Calculated properties

mBEEF run on ordered Cd0.25Mg0.75Se0.25Te0.75 (space group Amm2) finished: formation energy = -0.97 eV per atom
PBEsol run on Ba3Sr3O2Se4 (space group C2) finished: CBM effective mass = 0.58 m_e